Computed values

Task: estimate the r2SCAN meta-GGA result for BaRh2Ga9 (P6/mmm).
Answer: reflectance at 450 nm 62 %, reflectance at 550 nm 62 %, reflectance at 633 nm 66 % and reflectance at 650 nm 66 %

Q: What does r2SCAN meta-GGA give for the Nb-Ni-In compound Nb2Ni2In (#136)?
A: The reflectance at 450 nm is 55 %, the reflectance at 550 nm is 57 %, the reflectance at 633 nm is 59 % and the reflectance at 650 nm is 59 %.

Q: What does r2SCAN+rVV10 give for Y4CuTe3 (Cmmm)?
A: The reflectance at 450 nm is 30 %, the reflectance at 550 nm is 24 %, the reflectance at 633 nm is 28 % and the reflectance at 650 nm is 30 %.

Task: estimate the r2SCAN+rVV10 result for the barium palladium sulfide Ba2PdS3 (#71).
Answer: reflectance at 450 nm 21 %, reflectance at 550 nm 21 %, reflectance at 633 nm 18 % and reflectance at 650 nm 18 %

Q: What does r2SCAN meta-GGA give for the titanium zinc carbide Ti4ZnC2 (#63)?
A: The reflectance at 450 nm is 43 %, the reflectance at 550 nm is 45 %, the reflectance at 633 nm is 46 % and the reflectance at 650 nm is 46 %.

Q: What does r2SCAN meta-GGA give for Zr2FeNi3 (R-3m)?
A: The reflectance at 450 nm is 57 %, the reflectance at 550 nm is 59 %, the reflectance at 633 nm is 60 % and the reflectance at 650 nm is 60 %.

Task: estimate the r2SCAN meta-GGA result for the lutetium thallium carbide Lu3TlC (#221).
Answer: reflectance at 450 nm 41 %, reflectance at 550 nm 45 %, reflectance at 633 nm 49 % and reflectance at 650 nm 49 %

Task: estimate the r2SCAN meta-GGA result for the Y-Mg-Pd compound Y2MgPd9 (#123).
Answer: reflectance at 450 nm 58 %, reflectance at 550 nm 51 %, reflectance at 633 nm 43 % and reflectance at 650 nm 43 %

Task: estimate the r2SCAN meta-GGA result for the cerium europium nitride CeEuN2 (#166).
Answer: reflectance at 450 nm 27 %, reflectance at 550 nm 31 %, reflectance at 633 nm 31 % and reflectance at 650 nm 30 %

Q: What does r2SCAN meta-GGA give for the lanthanum gallium germanide LaGa3Ge (#63)?
A: The reflectance at 450 nm is 66 %, the reflectance at 550 nm is 64 %, the reflectance at 633 nm is 63 % and the reflectance at 650 nm is 63 %.

Task: estimate the r2SCAN meta-GGA result for the Mg-Cu compound Mg3Cu5 (#65).
Answer: reflectance at 450 nm 71 %, reflectance at 550 nm 62 %, reflectance at 633 nm 69 % and reflectance at 650 nm 74 %

Q: What does r2SCAN meta-GGA give for Ra4Au3 (C2/m)?
A: The reflectance at 450 nm is 61 %, the reflectance at 550 nm is 62 %, the reflectance at 633 nm is 62 % and the reflectance at 650 nm is 62 %.

Q: What does r2SCAN meta-GGA give for the Ti-Pd-Al compound TiPd8Al2 (#71)?
A: The reflectance at 450 nm is 63 %, the reflectance at 550 nm is 61 %, the reflectance at 633 nm is 62 % and the reflectance at 650 nm is 62 %.

Task: estimate the r2SCAN meta-GGA result for the Sc-Rh-Cu-Al compound ScRhCuAl (#216).
Answer: reflectance at 450 nm 40 %, reflectance at 550 nm 32 %, reflectance at 633 nm 51 % and reflectance at 650 nm 54 %

Q: What does r2SCAN meta-GGA give for the lanthanum nickel germanide LaNi4Ge2 (#140)?
A: The reflectance at 450 nm is 44 %, the reflectance at 550 nm is 45 %, the reflectance at 633 nm is 52 % and the reflectance at 650 nm is 53 %.

Task: estimate the r2SCAN+rVV10 result for the Ir-Bi compound IrBi2 (#58).
Answer: reflectance at 450 nm 53 %, reflectance at 550 nm 50 %, reflectance at 633 nm 48 % and reflectance at 650 nm 48 %

Task: estimate the r2SCAN meta-GGA result for NbNiCu (P6/mmm).
Answer: reflectance at 450 nm 66 %, reflectance at 550 nm 61 %, reflectance at 633 nm 57 % and reflectance at 650 nm 57 %

Task: estimate the r2SCAN meta-GGA result for the La-Pt-Ag compound La4PtAg3 (#123).
Answer: reflectance at 450 nm 45 %, reflectance at 550 nm 54 %, reflectance at 633 nm 46 % and reflectance at 650 nm 47 %

Task: estimate the r2SCAN meta-GGA result for Ba2PdCuZn6 (Fm-3m).
Answer: reflectance at 450 nm 60 %, reflectance at 550 nm 58 %, reflectance at 633 nm 54 % and reflectance at 650 nm 54 %

Task: estimate the r2SCAN meta-GGA result for Sr2Pd6Ge3 (P-62m).
Answer: reflectance at 450 nm 51 %, reflectance at 550 nm 54 %, reflectance at 633 nm 54 % and reflectance at 650 nm 53 %

Task: estimate the r2SCAN meta-GGA result for the V-Ru-Rh compound V2Ru5Rh (#139).
Answer: reflectance at 450 nm 73 %, reflectance at 550 nm 71 %, reflectance at 633 nm 68 % and reflectance at 650 nm 68 %

Q: What does r2SCAN meta-GGA give for the Mg-W-Rh compound Mg4WRh5 (#123)?
A: The reflectance at 450 nm is 51 %, the reflectance at 550 nm is 55 %, the reflectance at 633 nm is 59 % and the reflectance at 650 nm is 60 %.

Task: estimate the r2SCAN meta-GGA result for the Ba-Ag-Sn compound Ba2AgSn (#11).
Answer: reflectance at 450 nm 41 %, reflectance at 550 nm 42 %, reflectance at 633 nm 41 % and reflectance at 650 nm 41 %

Q: What does r2SCAN meta-GGA give for the La-Mg-In compound La3Mg4In4 (#71)?
A: The reflectance at 450 nm is 59 %, the reflectance at 550 nm is 62 %, the reflectance at 633 nm is 61 % and the reflectance at 650 nm is 61 %.